Computed values

Within DFT-PBEsol, the Zr-Nb compound Zr₅Nb₃ (P4/mmm) is found to have a lowest optical phonon at the zone centre (negative if imaginary) of 43.38 cm⁻¹.

Within DFT-PBEsol, MoMnFeAl (P4mm) (+3.6% biaxial strain in the (100) plane, other dimensions held) is found to have a lowest optical phonon at the zone centre (negative if imaginary) of 92.30 cm⁻¹.

Within DFT-PBEsol, the La-Pt-Bi compound LaPtBi₂ (P4/nmm) is found to have a lowest optical phonon at the zone centre (negative if imaginary) of -48.05 cm⁻¹.

Within DFT-r2SCAN, NbCoSi (niobium cobalt silicide) (F4̄3m) (uniaxially strained by +4.5% along [111]) is found to have a lowest optical phonon at the zone centre (negative if imaginary) of 260.1 cm⁻¹, a mean lattice thermal conductivity at 300 K of 29.63 W/(m K), a lattice thermal conductivity across the c axis at 300 K of 30.66 W/(m K), a lattice thermal conductivity along the c axis at 300 K of 27.59 W/(m K) and a mean lattice thermal conductivity at 300 K with a single isotope of each element of 29.77 W/(m K).

Sr2ThLi2Te5 (C2/m) was studied in DFT-PBEsol, where its lowest optical phonon at the zone centre (negative if imaginary) equals 44.81 cm⁻¹.

Within DFT-r2SCAN, LaYS₂ (lanthanum yttrium sulfide) (R3̄m) is found to have a lowest optical phonon at the zone centre (negative if imaginary) of 94.38 cm⁻¹, a resistivity from phonons at 300 K (in the basal plane) of 21.18 μΩ cm, a resistivity from phonons at 300 K (along c) of 20.63 μΩ cm, an electron-phonon coupling constant λ of 0.464 and an electrons' mean free path at 300 K of 6.225 nm.

Within DFT-PBEsol, Ti₂AgH₂ (titanium silver hydride) (I4/mmm) (at the lattice parameters of Ti₂FeH₂) is found to have a lowest optical phonon at the zone centre (negative if imaginary) of 179.5 cm⁻¹.

SrMgSb (I4/mmm) (at 2 GPa) was studied in DFT-r2SCAN, where its lowest optical phonon at the zone centre (negative if imaginary) equals 67.66 cm⁻¹.

LiHgBiF₆ (lithium mercury bismuth fluoride) (P3) was studied in DFT-r2SCAN, where its lowest optical phonon at the zone centre (negative if imaginary) equals 50.88 cm⁻¹, its mean electronic relative permittivity equals 3.193, its long-wavelength refractive index (mean over directions) equals 1.787 and its birefringence (extraordinary less ordinary index) equals 0.041.

Within DFT-r2SCAN, TaRhPt (P63/mmc) (on the lattice of TaRhCo) is found to have a lowest optical phonon at the zone centre (negative if imaginary) of 82.30 cm⁻¹.

Within DFT (LDA), magnesium sesquicarbide (C2/m) (uniaxially strained by +1.2% along [001]) is found to have a lowest optical phonon at the zone centre (negative if imaginary) of 234.1 cm⁻¹.

Within Hartree-Fock, K₂AgIrCl₆ (potassium silver iridium chloride) (P3̄m1) (uniaxially strained by +1% along [11̄00]) is found to have a lowest optical phonon at the zone centre (negative if imaginary) of -47.55 cm⁻¹.

CaMgSi₂N₄ (I4̄) was studied in DFT-r2SCAN, where its lowest optical phonon at the zone centre (negative if imaginary) equals 198.8 cm⁻¹, its mean electronic relative permittivity equals 4.483, its long-wavelength refractive index (mean over directions) equals 2.117 and its birefringence (extraordinary less ordinary index) equals 0.025.

indium(III) oxide (C2/m) (uniaxially strained by -1.5% along [100]) was studied in DFT-PBEsol, where its lowest optical phonon at the zone centre (negative if imaginary) equals 61.00 cm⁻¹.

Within DFT-PBEsol, BaPbW₂O₈ (barium lead tungsten oxide) (I4̄m2) is found to have a lowest optical phonon at the zone centre (negative if imaginary) of 32.02 cm⁻¹, a mean electronic relative permittivity of 3.604, a long-wavelength refractive index (mean over directions) of 1.898 and a birefringence (extraordinary less ordinary index) of 0.164.

corundum V2O3 (R-3c) (+2% biaxial strain in the (11-20) plane, other dimensions held) was studied in DFT-PBEsol, where its lowest optical phonon at the zone centre (negative if imaginary) equals 213.3 cm⁻¹.

PtLiAgSb (platinum lithium silver antimonide) (F4̄3m) was studied in DFT-r2SCAN, where its lowest optical phonon at the zone centre (negative if imaginary) equals 94.47 cm⁻¹.

Within DFT-r2SCAN, Cs₂NaInBr₄ (cesium sodium indium bromide) (P2/m) (at the lattice parameters of Cs₂NaInI₄) is found to have a lowest optical phonon at the zone centre (negative if imaginary) of -59.31 cm⁻¹, a mean electronic relative permittivity of 2.718 and a long-wavelength refractive index (mean over directions) of 1.649.

Y2Ge2O7 (C2/m) (-1% biaxial strain in the (001) plane) was studied in PBEsol+SOC, where its lowest optical phonon at the zone centre (negative if imaginary) equals -25.41 cm⁻¹.

AgAlS2 (P3m1) was studied in DFT-r2SCAN, where its lowest optical phonon at the zone centre (negative if imaginary) equals 34.47 cm⁻¹.

CdHg4Zn3S8 (P3m1) was studied in PET-OMat-S (machine-learned potential), where its lowest optical phonon at the zone centre (negative if imaginary) equals 17.98 cm⁻¹, its mean lattice thermal conductivity at 300 K equals 1.083 W/(m K), its lattice thermal conductivity across the c axis at 300 K equals 1.180 W/(m K), its lattice thermal conductivity along the c axis at 300 K equals 0.890 W/(m K) and its mean lattice thermal conductivity at 300 K with a single isotope of each element equals 1.092 W/(m K).

ordered Mg₀.₅Hg₀.₅O (Pmmn) was studied in PET-OMAD-S (machine-learned potential), where its lowest optical phonon at the zone centre (negative if imaginary) equals 39.80 cm⁻¹.

Within DFT-PBEsol, BaPdPbSi₂ (barium palladium lead silicide) (I4mm) is found to have a lowest optical phonon at the zone centre (negative if imaginary) of 62.60 cm⁻¹.

Within HSEsol, Cs₂NaZnF₆ (cesium sodium zinc fluoride) (Fm3̄m) (at p = 16 GPa) is found to have a lowest optical phonon at the zone centre (negative if imaginary) of -553.6 cm⁻¹.

LiFe₂SiP (I4mm) was studied in SevenNet-l3i5 (machine-learned potential), where its lowest optical phonon at the zone centre (negative if imaginary) equals 171.0 cm⁻¹.

Within SevenNet-0 (machine-learned potential), Nb₂AuC (niobium gold carbide) (R3̄m) is found to have a lowest optical phonon at the zone centre (negative if imaginary) of 76.43 cm⁻¹.

Within DFT-r2SCAN, open-framework silicon (Si24) is found to have a lowest optical phonon at the zone centre (negative if imaginary) of 58.89 cm⁻¹, a mean lattice thermal conductivity at 300 K of 65.65 W/(m K) and a mean lattice thermal conductivity at 300 K with a single isotope of each element of 68.43 W/(m K). Measurements on Si (Fd-3m) find a thermal conductivity of 150 W/(m K) (bulk).

Within DFT-HSE06, K₂YBiS₄ (potassium yttrium bismuth sulfide) (P2/m) (uniaxial strain ∥ [100]: +2.25%, transverse dimensions constant) is found to have a lowest optical phonon at the zone centre (negative if imaginary) of 44.48 cm⁻¹.

the Ti-Ta-Al compound Ti₂TaAl₃ (P2/m) was studied in DFT-PBEsol, where its lowest optical phonon at the zone centre (negative if imaginary) equals 109.3 cm⁻¹, its electron-phonon coupling constant λ equals 0.398 and its electrons' mean free path at 300 K equals 5.918 nm.

Within DFT-r2SCAN, AlBP₂ (R3m) (uniaxial strain ∥ [0001]: +2%, transverse dimensions constant) is found to have a lowest optical phonon at the zone centre (negative if imaginary) of 151.1 cm⁻¹.

Within DFT-PBEsol, GaSiCN (P3m1) is found to have a lowest optical phonon at the zone centre (negative if imaginary) of 194.0 cm⁻¹, a mean lattice thermal conductivity at 300 K of 196.7 W/(m K), a lattice thermal conductivity across the c axis at 300 K of 211.6 W/(m K), a lattice thermal conductivity along the c axis at 300 K of 166.8 W/(m K) and a mean lattice thermal conductivity at 300 K with a single isotope of each element of 214.0 W/(m K).

Li₃PTeSe₃ (Cm) (+0.75% isotropic strain within the (100) plane) was studied in DFT-r2SCAN, where its lowest optical phonon at the zone centre (negative if imaginary) equals 47.40 cm⁻¹, its mean electronic relative permittivity equals 5.138 and its long-wavelength refractive index (mean over directions) equals 2.267.